Computed values

orthorhombic ordered Si0.5Ge0.5 in Pmma, superlattice with a 2 + 2 repeat / GFN1-xTB (tight binding) / bulk modulus B 77 GPa
Mg2AuAgZnCd in P-6m2, 1 + 1 superlattice / MACE-MPA-0 (machine-learned potential) / bulk modulus B 65 GPa
orthorhombic Mo2 Ta1 Ti2 V1 in Pmma, superlattice with a 2 + 2 repeat / PET-OMAD-S (machine-learned potential) / bulk modulus B 171 GPa
orthorhombic C1 Ge3 Pb1 Si2 Sn1 in Pmm2, superlattice with a 1 + 1 repeat / MACE-MPA-0 (machine-learned potential) / bulk modulus B 46 GPa
tetragonal Al1 Ga1 La2 O6 in P4/mmm, superlattice with a 1 + 1 repeat / DFT-PBEsol / bulk modulus B 202 GPa
SnPbP2 in P2/c, 2 + 2 superlattice / MACE-MPA-0 (machine-learned potential) / bulk modulus B 38 GPa
hexagonal Ag2 As1 Ba2 Bi1 in P-6m2, superlattice with a 1 + 1 repeat / DFT-PBEsol / bulk modulus B 45 GPa
orthorhombic Ge4 Mo1 Si4 W1 Zr2 in Pmm2, superlattice with a 1 + 1 repeat / PET-OMAD-S (machine-learned potential) / bulk modulus B 151 GPa
tetragonal Ge1 Si4 Sn1 in I-4m2, superlattice with a 1 + 1 repeat / rSCAN / bulk modulus B 81 GPa
monoclinic Ni1 Pd1 Pt2 Si4 in Pm, superlattice with a 1 + 1 repeat / MACE-MPA-0 (machine-learned potential) / bulk modulus B 169 GPa
monoclinic Ir1 Nb2 Pt1 W4 in Pm / PET-OMat-S (machine-learned potential) / bulk modulus B 261 GPa
tetragonal Pb2 S1 Se2 Sn2 Te1 in P4/mmm, superlattice with a 1 + 1 repeat / DFT-PBEsol / bulk modulus B 53 GPa
tetragonal ordered GaSb0.5As0.5 in P-4m2, superlattice with a 2 + 2 repeat / PET-OMAD-S (machine-learned potential) / bulk modulus B 55 GPa
orthorhombic Ag1 Au2 Na1 O2 in Cmme, superlattice with a 1 + 1 repeat / SevenNet-l3i5 (machine-learned potential) / bulk modulus B 51 GPa
cubic Bi3 Sb1 Y4 in Pm-3m / PET-OMAD-S+D3(BJ) (machine-learned potential) / bulk modulus B 63 GPa
tetragonal Br1 Cl2 Cs1 Sn1 in P4/mmm / PET-OMAD-S (machine-learned potential) / bulk modulus B 24 GPa